Computed values

Crystal & Space group & System & Method & Remark & Result \\
\hline
monoclinic TaMo₂S₃Se₃ & Cm, monoclinic & - & HSE06+D3(BJ) & doubtful: it includes the strain energy of another functional's geometry & energy of formation -0.95 eV per atom \\
Cd3Hg2S2Se3 & R3m & - & HSE & - & calculated widest gap near the Fermi level 0.767 eV; calculated gap between filled and empty levels 0.767 eV \\
orthorhombic SrZn (001) & Pnma, orthorhombic & 6.2 Å film & HSE & - & calculated band gap 0.00 eV \\
hexagonal Mg₄Pd₂GaAl (112̄0) & P6̄m2, hexagonal & 4.4 Å film & BEEF-vdW & doubtful & density of states within about 0.2 eV of the Fermi level 0.727 states/eV per atom \\